Within DFT-r2SCAN, the (0001) surface of La₂Ru₅Ga₂ in R3̄m is found to have a WF of 2.46 eV.